{"formula": "monoclinic HfO2 (-111) surface, originally unterminated, in which S replaces O at 6.9 per square nanometre", "case": "recoil ejection of HfS from the surface, kick along the outward normal to the group HfS as a whole with ligands that it shared with its neighbours, which has 4 Hf-S and 1 S-Hf bonds to the surface and whose Hf lies 1.21 Å below the highest atom, 1.31 nm² cell at 0 K, one trajectory after a recoil of 16.34 eV, the departing fragment being the kicked atoms with any ligands that hung on them, less any that have broken away", "xc": "r2SCAN molecular dynamics", "sphere-integrated spin magnetization of the escaping fragment at 14.63 fs [μB]": 0.00, "sphere-integrated spin magnetization of the escaping fragment at 29.33 fs [μB]": 0.00, "sphere-integrated spin magnetization of the escaping fragment at 44.66 fs [μB]": 0.00, "sphere-integrated spin magnetization of the escaping fragment at 58.15 fs [μB]": 0.00, "sphere-integrated spin magnetization of the escaping fragment at 75.43 fs [μB]": 0.00, "sphere-integrated spin magnetization of the escaping fragment at 96.43 fs [μB]": 0.00}
{"formula": "rearranged form of amorphous InGaZnO4 with OH, then modified (OH replaced by Cl: 3.4 per nm²)", "case": "recoil ejection of Zn from the surface, kick along the outward normal to the Zn atom, which has 3 Zn-O and 1 Zn-Cl bonds to the surface and lies 1.79 Å below the highest atom, 1.16 nm² cell at 0 K, one trajectory after a recoil of 14.59 eV, the departing fragment being the kicked atoms with any ligands that hung on them, less any that have broken away", "xc": "r2SCAN molecular dynamics", "remark": "a learned potential made the glass", "sphere-integrated spin magnetization of the escaping fragment at 192.41 fs [μB]": 0.28}